Simulation summary

[r2SCAN+rVV10] amorphous SiO2 with 4.1×10¹⁴ OH/cm², reaction O-H* + Ru(acac)3 → O-Ru(acac)2* + Hacac (Ru(acac)3 = tris(acetylacetonato)ruthenium) at a full inhibitor layer of (dimethylamino)trimethylsilane (bound by SiMe3(NMe2) + H* → SiC3H9* + C2H7N; 2.8 per nm²), less one molecule per cell,, 1.45 nm² cell (remark: not checked against measurements; one patch of a glass that a learned potential made; the slab has a lower form): ΔE_rxn (separated reactants → adsorbed products) = 0.05 eV, reaction energy from the separated reactants to the separated products = 0.48 eV